First-principles data

crystal, space group, method, calculated bandgap energy [eV]
PbSi7N10, Pc, HSE06, 3.92
Ag2HgGeS4, Pna21, HSE06, 1.52